{"formula": "tetragonal TiW2Al5", "sg": "P4/mmm", "case": "neutral Al antisite on the W site (next to 12 Al), 32-atom cell, from the pure elements", "xc": "optB86b-vdW", "remark": "doubtful: it includes the strain energy of another functional's geometry", "energy of formation [eV]": 0.30}
{"formula": "Ti2NbRu3", "case": "thin film exposing the (110) face, about 9 Å thick ({110} on the underlying cubic axes), with Ir for the outermost Ru", "xc": "GGA-PBEsol", "average nearest-neighbour interatomic distance [Å]": 2.610, "distance between the outermost atomic planes [Å]": 6.755, "first-neighbor distance from a substitutional site to the film's host atoms [Å]": 2.531}
{"formula": "hexagonal Y3ZnGa3Ge2", "sg": "P-62m", "case": "(10-10) face, 6.1 Å film", "xc": "PET-OMAD-S (machine-learned potential)", "specific surface energy [J m⁻²]": 1.06}
{"formula": "Ti2GaC MAX phase", "case": "Cu substitutional on Ga, 25% Cu", "xc": "HSE", "density of electronic states g(E) within roughly 0.4 eV on either side of the Fermi level [states/eV per atom]": 0.360}
{"formula": "Ba2SrPbO5", "sg": "P-42m", "xc": "HSE", "formation energy per atom [eV/atom]": -2.07}
{"formula": "Ti2AlC MAX phase", "case": "Nb substitutional on Ti, 1 in 16", "xc": "r²SCAN+SOC", "density of electronic states g(E) within roughly 0.4 eV on either side of the Fermi level [states/eV per atom]": 0.369}
{"formula": "tetragonal ordered Mg0.5Zn0.5La", "sg": "P4/mmm", "case": "(110) face, 8.0 Å film", "xc": "HISS", "WF [eV]": 3.12}
{"formula": "tetragonal ordered Sn0.5Ge0.5Se2", "sg": "P-42c", "case": "(101) face, 5.0 Å film", "xc": "GGA-PBEsol", "conduction band minimum below the vacuum level [eV]": 4.39}
{"formula": "ReWCr10", "sg": "P-1", "xc": "GGA-PBEsol", "density of electronic states g(E) within roughly 0.4 eV on either side of the Fermi level [states/eV per atom]": 0.873, "shear modulus (VRH average) [GPa]": 134.6, "modulus of elasticity (Hill average) [GPa]": 350.1, "highest Gamma-point phonon wavenumber of the calculated cell [1/cm]": 343.4, "energy of mixing ΔE_mix (reference states: WCr5 and ReCr5, both in space group C2/m) [meV atom⁻¹]": -1.700, "Poisson's ratio (Hill)": 0.301}
{"formula": "orthorhombic CuCoNiO4", "sg": "Imma", "case": "neutral Cu vacancy, 28-atom cell, from the pure elements", "xc": "GGA-PBEsol", "energy of formation [eV]": 1.47}
{"formula": "V2CrCo", "sg": "P4/mmm", "xc": "r²SCAN", "remark": "doubtful", "elastic stiffness constant C13 [GPa]": 98.69, "elastic stiffness constant C33 [GPa]": 335.2, "elastic stiffness constant C44 [GPa]": 43.75, "maximum spin magnetic moment on a single atom [Bohr magnetons]": 1.256, "Poisson's ratio (Hill)": 0.345, "polycrystalline longitudinal sound velocity [km/s]": 5.985}
{"formula": "triclinic CuC3NH4I", "sg": "P-1", "case": "nanosheet, 1 layer", "xc": "HISS", "conduction band minimum below the vacuum level [eV]": 3.14}
{"formula": "cubic SmTl", "sg": "Pm-3m", "xc": "LDA+U", "magnetic moment per atom [μB/atom]": 2.94}
{"formula": "tetragonal SrNi4P2", "sg": "P42/mnm", "xc": "HSE", "remark": "doubtful: it includes the strain energy of another functional's geometry", "formation energy per atom [eV/atom]": -0.56}
{"formula": "orthorhombic ordered PbS0.6Se0.2Te0.2", "sg": "Imm2", "case": "(100) face, 8.5 Å film", "xc": "r²SCAN+rVV10+SOC", "remark": "doubtful: it includes the strain energy of another functional's geometry", "specific surface energy [J m⁻²]": 0.36}
{"formula": "Pd7Cu2", "sg": "P-31m", "case": "neutral Cu vacancy, 27-atom cell, Pd-rich", "xc": "HSE", "remark": "doubtful: it includes the strain energy of another functional's geometry", "energy of formation [eV]": 1.22}
{"formula": "FeCoZn", "sg": "I4mm", "case": "(110) surface, 10.1 Å film", "xc": "HISS", "remark": "doubtful: the cells may be in different spin or electronic states, so their differences needn't come from the stated change", "maximum spin magnetic moment on a single atom [Bohr magnetons]": 3.288}
{"formula": "6R-tantalum diselenide", "case": "Co substitutional on Ta (site 2 of 2), 1 in 8", "xc": "PET-OMat-S (machine-learned potential)", "remark": "doubtful: it includes the strain energy of another functional's geometry", "ΔE_sub [eV]": 1.93}
{"formula": "trigonal CaBi2O6", "sg": "P-31m", "case": "(11-20) face, 11.1 Å film", "xc": "HSE", "ionisation energy [eV]": 8.30}
{"formula": "tetragonal ordered Ca3Ga0.5Al0.5", "sg": "I4/mmm", "xc": "r²SCAN", "density of electronic states g(E) within roughly 0.2 eV on either side of the Fermi level [states/eV per atom]": 0.696}
{"formula": "tetragonal Ti2TaGe", "sg": "P4/mmm", "case": "(110) face, 7.0 Å film", "xc": "r²SCAN+SOC", "density of electronic states g(E) within roughly 0.2 eV on either side of the Fermi level [states/eV per atom]": 0.917}
{"formula": "LiNbO3-type MgTiO3", "sg": "R3c", "case": "(11-20) surface, 5.1 Å film", "xc": "vdW-DF3-opt1", "remark": "doubtful: it includes the strain energy of another functional's geometry", "specific surface energy [J m⁻²]": 1.51}
{"formula": "tetragonal Sc2AgSi2", "sg": "P4/mbm", "case": "neutral interstitial Xe, 30-atom cell", "xc": "r²SCAN+SOC", "density of electronic states g(E) within roughly 0.4 eV on either side of the Fermi level [states/eV per atom]": 0.376}
{"formula": "cubic FrK2As", "sg": "Fm-3m", "case": "(110) face, 8.8 Å film", "xc": "PET-MAD-S 1.6 (machine-learned potential)", "specific surface energy [J m⁻²]": 0.21}